Calculated properties

r²SCAN+rVV10 predicts that Zr<sub>2</sub>WReS<sub>8</sub> (Pmm2, #25) (sheared by +3% between the [100] and [001] axes) has a theoretical band gap of 0.00 eV.